DFT results

Compound; Space group; Case; Functional; Result
monoclinic TiNb5; C2/m; substitutional hafnium impurity at the titanium site, 1 in 4; GGA-PBEsol; substitution energy E_sub 0.16 eV
cubic NbRu2Al; Fm-3m; substitutional copper impurity at the aluminum site, 1 in 8; BEEF-vdW; density of electronic states g(E) within roughly 0.4 eV on either side of the Fermi level 0.403 states/eV per atom
tetragonal Sr2AlO3H; I4mm; -; MVS; "calculated widest DOS gap near the Fermi level EF 4.440 eV; calculated occupied-unoccupied gap 4.440 eV"
Ga2GeS; I-42d; (110) surface, 7.9 Å film; PBEsol+D3; E_vac − E_CBM 3.84 eV